Relaxed structures from a DFT study of a P vacancy near the interface of Al2O3 on In-terminated InP(001)

They can include metastable forms and reference structures, such as a clean host or a free molecule. Learned potentials proposed many of the starting structures, and made any amorphous part.

A periodic cell (Al116H4In112O196P95, charge +2, net moment 1 μB), relaxed in HSE06:
523
Lattice="11.8136 11.8136 0 -11.8136 11.8136 0 0.3338 0.4991 31.6408" pbc="T T T"
In -5.454 5.51 0.027
In -11.43 11.961 -0.002
H 4.208 13.355 0.027
O -4.309 10.515 0.058
O 7.347 10.586 0.136
In -5.374 17.447 0.097
In 2.674 3.268 0.246
In -0.25 6.187 0.181
In -2.841 3.021 0.292
In 5.74 11.992 0.287
In 0.262 11.568 0.354
In 2.705 14.608 0.37
In -5.939 11.713 0.452
In -0.415 17.546 0.62
In -3.122 8.965 0.694
In 8.767 9.253 0.804
In 2.791 20.856 0.93
In 2.986 9.063 1.02
P 4.399 16.301 1.46
P 4.482 4.682 1.559
P -4.449 13.462 1.59
P 7.383 13.446 1.679
P 1.467 1.647 1.799
P -1.512 4.609 1.754
P -4.625 7.273 1.782
P 1.406 7.357 1.818
P 10.581 10.644 1.77
P -4.281 19.1 1.783
P -1.434 10.449 1.87
P 1.281 13.304 1.949
P 1.324 19.137 1.86
P -7.405 10.523 2.073
P 4.574 10.578 2.098
O -1.298 16.472 2.337
In 5.874 14.925 3.125
In -5.925 15.022 3.103
In -0.017 3.126 3.225
In 3.057 6.013 3.245
In -2.923 12.011 3.173
In 8.933 12.008 3.183
In 3.033 17.774 3.169
In -3.015 5.988 3.28
In -5.913 8.882 3.341
In -0.002 8.933 3.323
In 6.052 8.875 3.31
In -0.133 15 3.291
In -2.717 17.714 3.294
In 0.013 20.842 3.306
In 2.91 11.976 3.434
In -8.914 12.097 3.387
P -1.476 1.668 4.731
P 1.532 4.557 4.694
P -1.508 7.466 4.741
P -4.384 10.474 4.652
P 7.503 10.472 4.686
P -7.288 13.526 4.702
P -1.536 13.457 4.748
P 4.478 13.482 4.734
P -4.381 16.35 4.676
P 7.318 16.337 4.728
P 1.539 16.352 4.694
P 4.467 7.51 4.752
P 1.463 10.416 4.808
P -10.318 10.5 4.782
P -1.421 19.342 4.772
P 4.388 19.268 4.761
In 0.002 0.184 6.211
In 3.01 3.13 6.21
In 0.045 6.031 6.187
In 5.984 6.037 6.184
In -8.846 9.008 6.229
In -2.931 9.02 6.19
In 2.999 8.991 6.248
In 8.92 9.021 6.228
In 5.97 11.945 6.152
In -5.859 11.96 6.157
In -0.015 11.967 6.2
In -2.976 14.908 6.248
In 2.989 14.916 6.224
In 8.845 14.915 6.21
In 5.918 17.845 6.23
In 0.097 17.865 6.195
P 1.52 1.649 7.667
P -1.457 4.578 7.663
P 4.487 4.599 7.677
P -4.414 7.549 7.664
P 1.501 7.518 7.685
P 7.423 7.544 7.672
P -7.342 10.503 7.656
P -1.471 10.489 7.681
P 4.482 10.502 7.666
P 10.374 10.508 7.699
P -4.425 13.419 7.704
P 1.491 13.438 7.666
P 7.402 13.422 7.687
P -1.436 16.402 7.652
P 4.444 16.392 7.71
P 1.512 19.354 7.711
In 0.035 3.12 9.148
In -2.91 6.086 9.132
In 0.026 9.02 9.143
In -8.821 11.982 9.142
In 2.988 11.976 9.139
In 0.03 14.93 9.147
In -2.891 17.895 9.138
In 3.003 6.067 9.152
In -5.876 9.031 9.151
In 5.946 9.024 9.153
In -2.92 11.968 9.174
In 8.898 11.978 9.173
In -5.874 14.935 9.167
In 5.943 14.925 9.16
In 2.995 17.885 9.177
In 0.031 20.845 9.167
P 1.499 4.622 10.621
P -1.437 7.546 10.631
P 4.48 7.537 10.632
P -4.4 10.496 10.639
P 1.488 10.515 10.613
P 7.419 10.498 10.637
P -7.358 13.468 10.629
P -1.433 13.453 10.636
P 4.45 13.466 10.625
P 10.386 13.458 10.638
P -4.378 16.432 10.614
P 1.486 16.433 10.63
P 7.426 16.432 10.612
P -1.433 19.363 10.644
P 4.482 19.355 10.639
P 1.501 22.338 10.627
In 2.959 9.014 12.047
In 2.979 3.153 12.078
In 0.043 6.091 12.132
In 5.985 6.092 12.125
In -2.914 9.019 12.101
In 8.897 9.022 12.107
In -5.842 12.024 12.092
In 0.037 11.986 12.137
In 5.967 12.023 12.087
In 11.852 11.989 12.141
In -2.889 14.973 12.083
In 2.975 14.965 12.078
In 8.923 14.979 12.079
In 0.041 17.906 12.144
In 5.982 17.905 12.129
In 2.965 20.828 12.06
P -7.357 10.499 13.474
P 4.445 10.503 13.466
P 1.496 1.727 13.579
P -1.424 4.604 13.614
P 4.479 4.603 13.564
P -4.328 7.538 13.633
P 1.507 7.595 13.61
P -1.477 10.503 13.597
P 10.337 10.506 13.599
P -4.362 13.528 13.556
P 1.487 13.542 13.579
P 7.443 13.536 13.55
P -1.429 16.417 13.619
P 4.469 16.419 13.566
P -4.334 19.354 13.637
P 1.509 19.409 13.619
In -8.782 12.02 14.906
In 3.023 12.022 14.905
In 3.007 6.081 15.017
In -5.826 9.13 14.956
In 5.973 9.135 14.95
In -2.905 12.06 15.047
In 8.901 12.065 15.038
In 3.002 17.891 15.033
In 0.026 3.156 15.142
In -0.048 9.003 15.098
In -5.868 14.952 15.055
In 5.935 14.956 15.055
In -0.046 20.822 15.103
In -2.862 6.038 15.153
In 0.021 14.975 15.15
In -2.864 17.854 15.156
P 4.588 7.561 16.428
P 1.392 10.72 16.373
P 7.254 10.749 16.449
P -7.166 13.247 16.447
P 4.604 19.365 16.431
P 1.399 22.534 16.375
P -4.54 10.733 16.465
P 4.618 13.269 16.451
P 1.573 4.655 16.562
P -1.425 13.437 16.63
P 10.39 13.436 16.618
P -4.395 16.366 16.628
P 7.41 16.373 16.623
P 1.548 16.485 16.582
P -1.326 7.422 16.722
P -1.334 19.247 16.723
In 2.946 9.091 17.44
In 2.963 20.904 17.428
In -3.004 9.088 17.542
In 8.794 9.102 17.515
In -8.754 14.72 17.645
In 3.025 14.735 17.663
In 6.313 6.423 17.939
In -5.496 6.423 17.962
In -2.991 14.77 18.142
In 8.824 14.779 18.117
In 0.312 0.451 18.153
In 0.315 12.261 18.157
In 0.474 6.136 18.391
O 1.476 7.925 18.374
In 6.022 12.159 18.441
In 0.451 17.974 18.426
O 1.493 19.744 18.365
In -5.764 12.143 18.456
O -4.523 8.089 18.617
O 7.271 8.103 18.585
O 1.497 2.037 18.772
O 1.486 13.843 18.813
O 7.737 13.222 19.13
O -4.059 13.205 19.167
O -7.389 15.115 19.158
O 4.388 15.14 19.176
H -2.207 4.009 19.252
O -9.113 10.123 19.291
O 2.661 10.126 19.297
O 8.612 10.221 19.338
H -2.217 15.812 19.283
O -3.195 10.21 19.364
O 3.367 5.981 19.658
Al 1.283 8.979 19.749
O 3.369 17.825 19.688
Al 1.318 20.81 19.733
O -6.176 10.252 19.819
O 5.613 10.256 19.804
O -7.488 12.489 19.774
O 4.299 12.501 19.764
O 0.681 4.622 19.897
Al -4.684 9.286 19.922
Al 7.114 9.296 19.891
O 0.662 16.419 19.907
O -5.759 17.624 19.95
Al 4.578 4.809 19.99
O -0.414 9.359 20.018
Al 4.566 16.643 20.011
O 6.049 17.636 19.978
O -0.379 21.176 19.992
O -0.319 11.802 20.076
O 11.498 11.806 20.071
Al 1.104 2.938 20.221
Al -1.742 10.654 20.331
Al 10.086 10.652 20.298
Al -7.841 10.838 20.315
Al 3.945 10.849 20.305
Al 1.089 14.748 20.261
O -0.116 18.772 20.623
O -0.099 6.981 20.662
Al -7.447 14.042 20.747
Al 4.333 14.061 20.745
Al 7.93 13.258 20.931
O -0.421 2.484 20.992
Al -3.867 13.24 20.975
Al 3.059 6.814 21.112
O 2.253 8.34 21.101
O 6.214 14.022 21.12
O -0.426 14.295 21.071
O 2.249 20.156 21.105
O 2.573 2.941 21.221
O -5.576 13.992 21.156
Al 3.063 18.638 21.153
O 9.491 12.278 21.317
O 2.555 14.78 21.264
Al 0.424 5.52 21.382
O -4.678 8.247 21.409
O 7.132 8.228 21.369
O -2.312 12.273 21.352
Al 0.418 17.33 21.385
Al -5.641 6.731 21.535
Al 6.171 6.706 21.506
Al -0.876 8.358 21.522
Al -0.855 20.164 21.488
O -2.271 9.574 21.648
O -7.074 15.83 21.583
O 4.72 15.857 21.609
O -2.26 21.343 21.575
O -3.299 14.887 21.719
O 8.504 14.898 21.672
Al -0.467 12.593 21.753
Al 11.34 12.623 21.764
O -8.653 10.673 21.982
O 3.132 10.693 21.976
Al -1.582 3.274 22.105
O 2.094 5.666 22.132
O 4.513 6.92 22.113
O 7.271 12 22.131
Al -5.131 15.493 22.124
Al 6.664 15.518 22.107
O 2.075 17.489 22.138
O -4.514 11.995 22.206
Al -1.58 15.099 22.182
O 4.518 18.774 22.16
O 4.236 13.022 22.344
O -0.91 4.902 22.39
O -7.556 13.009 22.369
O -0.903 16.735 22.417
O -10.612 12.728 22.542
O -4.898 17.264 22.539
Al 3.037 4.077 22.578
Al 8.448 8.571 22.633
Al 2.134 9.288 22.608
O 1.179 12.757 22.565
Al 3.033 15.933 22.617
O 6.906 17.28 22.554
Al 2.135 21.1 22.612
O -1.999 7.407 22.657
Al -3.381 8.598 22.715
O 0.318 9.086 22.69
O -1.961 19.221 22.671
O 0.322 20.89 22.669
Al -5.879 12.927 22.837
Al 5.92 12.943 22.772
Al 8.908 11.567 22.984
Al -8.991 12.16 22.993
Al 2.806 12.188 22.987
Al -2.88 11.544 23.053
O -0.991 11.507 23.22
O 10.798 11.487 23.193
O -0.892 2.319 23.431
Al -1.578 6.032 23.632
O -0.904 14.237 23.569
O -5.308 14.526 23.601
O 6.48 14.532 23.56
O 1.563 3.74 23.747
Al -1.55 17.857 23.675
O 4.11 4.769 23.845
O 2.869 8.14 23.771
O 8.487 10.005 23.798
O 1.584 15.587 23.827
O 2.839 19.957 23.802
Al 0.977 2.058 23.936
Al 3.749 6.569 23.893
O -3.305 10 23.911
O 4.097 16.662 23.884
Al -0.069 22.066 23.942
O 7.577 7.719 24.033
Al -0.061 10.261 23.975
Al 0.952 13.908 23.962
Al 3.798 18.458 23.959
O -4.259 7.731 24.077
Al -4.519 6.012 24.227
O 1.764 10.367 24.234
O 8.765 12.943 24.172
Al -4.538 17.813 24.211
O 1.752 22.193 24.216
O -3.007 12.925 24.264
O -2.885 5.2 24.451
O 6.074 12.297 24.538
O -9.073 13.086 24.538
O 2.73 13.122 24.528
O -2.872 17.008 24.475
O -0.13 6.398 24.591
O -5.702 12.303 24.625
O -0.118 18.186 24.688
Al 1.123 5.116 24.839
O 5.233 6.818 24.84
Al -4.516 13.592 24.843
Al 7.263 13.59 24.791
Al 1.179 16.941 24.955
O 5.207 18.687 24.992
Al 10.235 13.496 25.084
Al 2.363 8.997 25.231
Al 8.191 8.991 25.211
Al -1.568 13.522 25.195
O 2.561 5.967 25.341
Al -3.673 8.979 25.349
Al 2.372 20.86 25.25
O 0.197 1.482 25.409
O -0.828 9.606 25.422
O 0.208 13.273 25.445
Al -6.82 16.538 25.376
O -5.05 16.642 25.441
Al 4.977 16.623 25.434
O 6.755 16.661 25.444
O -0.845 21.396 25.376
O 2.6 17.803 25.5
O 6.31 9.615 25.637
O -5.484 9.625 25.703
O -2.388 7.608 25.812
O -2.372 19.41 25.77
Al -3.354 4.135 25.912
Al -0.462 7.802 25.892
Al 5.342 8.178 25.95
Al -3.332 15.979 25.944
Al -0.434 19.623 25.923
O -1.671 3.34 25.956
Al 5.952 11.321 25.983
Al 3.636 13.39 26.018
Al -5.793 11.319 26.085
Al -8.186 13.329 26.053
O -7.283 14.927 26.12
O 4.552 14.961 26.139
O -1.641 15.182 26.148
Al -6.45 8.217 26.162
O 3.714 8.797 26.332
O -4.022 14.346 26.323
O 7.739 14.32 26.275
O 0.968 4.347 26.444
O 1.236 8.371 26.396
O -8.115 8.895 26.368
O 1.242 20.181 26.394
O 9.684 12.293 26.492
O -2.093 12.333 26.642
O 1.011 16.186 26.565
O 4.482 11.966 26.705
O 8.581 9.761 26.817
Al 10.29 10.571 26.813
O -7.278 11.96 26.771
Al -1.52 10.527 26.9
Al 0.692 1.072 27.01
O 4.436 5.477 27.021
O -3.192 9.744 26.953
Al 0.757 12.854 27.009
Al 2.567 5.161 27.081
O 4.507 17.295 27.13
Al -0.477 3.648 27.239
O -0.678 6.556 27.205
O 6.461 7.548 27.239
Al -2.449 18.48 27.241
O 0.241 23.061 27.181
Al -2.436 6.613 27.263
O 0.259 11.243 27.277
O 6.82 12.077 27.347
O -9.48 13.36 27.301
O 2.361 13.427 27.291
Al 2.578 17.048 27.251
O -5.199 7.569 27.35
Al -0.382 15.475 27.373
O -0.708 18.474 27.361
O -3.111 5.01 27.472
O -4.93 12.109 27.474
O -3.202 16.93 27.483
Al 8.345 13.005 27.575
Al -3.448 13.11 27.69
Al 2.638 8.183 27.767
Al 2.595 20.031 27.777
Al 7.613 8.769 27.933
Al -7.095 15.585 27.858
Al 4.811 15.594 27.884
O -0.37 2.053 28.049
O 2.001 6.51 28.096
O -0.225 13.845 28.142
O 2.994 3.901 28.339
Al 5.44 6.433 28.32
Al -3.968 8.812 28.334
Al 5.616 18.205 28.329
O 1.893 18.389 28.276
O -0.962 21.265 28.269
O -0.896 9.38 28.362
O 3.085 15.751 28.413
Al 0.35 6.167 28.55
Al -6.5 12.371 28.546
Al 5.304 12.364 28.478
O 4.245 19.579 28.486
O 4.238 7.806 28.589
O -7 14.045 28.621
O 6.246 16.462 28.617
O -5.754 16.556 28.614
O -3.021 19.431 28.583
O -2.863 7.417 28.721
Al 0.485 10.341 28.742
O 4.849 14.048 28.664
O 8.732 14.396 28.746
Al 0.373 22.305 28.736
O -0.172 4.49 28.819
Al 0.231 18.095 28.799
O 1.967 21.459 28.833
O 2.084 9.595 28.862
Al -8.822 13.863 28.934
Al 3.034 13.891 28.908
O -3.489 14.578 28.925
Al 7.955 15.984 28.925
Al -4.067 16.237 28.898
O -5.356 9.731 29.05
O 9.008 11.972 29.044
O -0.153 16.339 28.964
O 6.711 9.616 29.15
O -2.714 12.219 29.207
O -8.167 12.061 29.332
O 3.612 12.067 29.277
Al -1.079 12.868 29.407
Al 10.37 13.134 29.362
Al -1.717 20.239 29.485
Al -1.626 8.349 29.69
Al -6.562 8.613 29.671
Al 5.339 8.618 29.739
O -0.13 7.19 29.812
O -3.032 9.559 29.797
O 11.635 11.8 29.829
Al -4.043 11.031 29.91
O 0.052 11.624 29.939
O 6.334 12.08 29.906
O -5.78 7.047 30.021
O 6.048 7.031 30.024
Al -8.812 10.603 29.951
Al 3.059 10.615 29.999
Al 7.816 10.957 30.003
O -5.453 12.208 30.019
O 1.662 2.2 30.122
O -0.514 19.069 30.062
Al 0.461 3.497 30.17
O 1.907 14.236 30.26
Al 0.447 15.282 30.314
O 9.154 9.54 30.394
O -3.715 4.702 30.647
O -3.76 16.631 30.618
O -1.004 2.501 30.732
O -7.659 9.474 30.689
O 4.291 9.557 30.721
O -0.988 14.168 30.675
H -7.644 14.86 30.809
In -3.063 14.649 31.046
O 1.204 4.728 31.207
O -9.785 10.869 31.375
O -1.437 8.232 31.47
O 2.151 10.835 31.479
O 1.002 16.408 31.528
